Calculated properties

r2SCAN+D3(BJ)-ATM gives Zn2Ge3O8 in C2/m a conduction-band effective mass of 0.29 m₀.